Calculated properties

## C₁₃H₁₄N₂O₆ [P1, No. 1]
r²SCAN+rVV10 results
energy above hull: 278 meV/atom
cohesive energy: 4.88 eV/atom
density: 1.52 g/cm³

## C₈H₇CoNO₅ [P1̄, No. 2]
r²SCAN+rVV10 results
electron mass (at 10° from c): 32 m_e